formula, symmetry, system, method, result, measured
orthorhombic AgIn, "Pnma, #62", -, r2SCAN, crystallographic density D_x 8.76 g/cm^3; formation energy ΔE_cp relative to the most competing phases 34 meV per atom; cohesive energy 2.66 eV per atom; electronic DOS g(E_F) 0.25 per eV per atom, -
orthorhombic ZnMoTeO6, "P2_12_12, #18", -, r2SCAN+rVV10, crystallographic density D_x 5.51 g/cm^3; formation energy ΔE_cp relative to the most competing phases 13 meV per atom; cohesive energy 4.74 eV per atom, "density = 5.412 g/cm³ (orthorhombic, from X-ray cell)"
hexagonal BaMgF4, "P-62m, #189", -, r2SCAN, crystallographic density D_x 4.48 g/cm^3; formation energy ΔE_cp relative to the most competing phases 110 meV per atom; cohesive energy 5.12 eV per atom, BaMgF4 (Cmc21): density = 4.5 g/cm³
monoclinic La2Ni2I, "P2/m, #10", -, r2SCAN, crystallographic density D_x 6.54 g/cm^3; formation energy ΔE_cp relative to the most competing phases 74 meV per atom; cohesive energy 4.39 eV per atom; electronic DOS g(E_F) 0.60 per eV per atom, -
rhombohedral Sr2BN2(N3), "R-3m, #166", -, r2SCAN, crystallographic density D_x 2.93 g/cm^3; formation energy ΔE_cp relative to the most competing phases 35 meV per atom; cohesive energy 5.02 eV per atom, -
monoclinic CsBSe3, "P2_1/c, #14", -, r2SCAN+rVV10, crystallographic density D_x 4.48 g/cm^3; formation energy ΔE_cp relative to the most competing phases -11 meV per atom; cohesive energy 3.74 eV per atom, -
hexagonal Hf2S, "P6_3/mmc, #194", spin-unpolarized, HSE06+D3, crystallographic density D_x 11.56 g/cm^3, Hf2S (P63/mmc): density = 11 g/cm³ (x-ray)
rhombohedral La2Au6Sb3, "R-3m, #166", -, r2SCAN, crystallographic density D_x 11.48 g/cm^3; formation energy ΔE_cp relative to the most competing phases 78 meV per atom; cohesive energy 3.86 eV per atom; electronic DOS g(E_F) 0.32 per eV per atom, -